DFT results

Q: What does r2SCAN meta-GGA give for ScCu4Sn (F-43m, No. 216)?
A: The D_calc is 7.95 g/cm^3, the formation energy with respect to competing phases is 98 meV per atom, the cohesive energy E_c is 4.02 eV per atom and the DOS at E_F is 0.64 per eV per atom.

Task: estimate the PBEsol+DMFT at 600 K with no U on the anions result for perovskite LaNiO3 (R-3c, No. 167) (double counting: following, kelvin: 600).
Answer: magnetic-ion contribution to the states at the poorer edge of the DMFT gap (0 if there is no gap or a wide band sets it) 20 %

Q: What does DFT (PBE) give for CaY2Te4 (R-3m)?
A: The D_calc is 4.84 g/cm^3, the formation energy with respect to competing phases is 46 meV per atom and the cohesive energy E_c is 4.31 eV per atom.

Q: What does r2SCAN+rVV10 give for Na2GeCl6 (Fm-3m, No. 225)?
A: The volume per atom is 23.5 Å3/atom.

Task: estimate the HSEsol result for BeB2S4 (I-42m).
Answer: computed energy gap 2.50 eV

Task: estimate the PET-MAD corrected by r2SCAN result for LaYSi2O7 (C2, No. 5) (temperature: 1200).
Answer: mean linear thermal expansion coefficient from 300 to 1200 K by molecular dynamics with a DFT-corrected potential 4.8 ppm/°C, difference between the largest and smallest axial thermal expansion coefficients over 300–1200 K from molecular dynamics with a DFT-corrected potential 3.0 ppm/°C and abs(mean α_L) over 300–1200 K 4.8 ppm/°C

Q: What does r2SCAN+rVV10 give for Ta3Re2S (P4/nmm, No. 129)?
A: The volume per atom is 16.2 Å3/atom.

Task: estimate the DFT (PBE) result for Ta4MoOs3 (Im-3m, No. 229).
Answer: bulk modulus B 275 GPa

Task: estimate the r2SCAN meta-GGA result for Mn3SnB (Pm-3m, No. 221).
Answer: magnetic moment per atom 2.05 μB/atom

Task: estimate the r2SCAN meta-GGA result for HgTaS3 (Cmcm, No. 63).
Answer: ΔE_f -0.68 eV per atom

Q: What does r2SCAN meta-GGA give for Pb2YAgSe4 (Cmmm, No. 65)?
A: The D_calc is 7.11 g/cm^3, the formation energy with respect to competing phases is 51 meV per atom and the cohesive energy E_c is 3.85 eV per atom.

Q: What does r2SCAN meta-GGA give for CrMn (P4/mmm, No. 123)?
A: The shear modulus is 80.4 GPa and the elastic modulus (E) is 187 GPa.